First-principles data

Calculations on a neutral vacant Te site (site 2 of 9) in a sheet of Bi₃InSb₂Te₉ (30-site supercell) with r²SCAN+rVV10 yield a calculated widest band gap in the vicinity of the Fermi level of 0.605 eV and a calculated ε(lowest unoccupied) − ε(highest occupied) of 0.123 eV.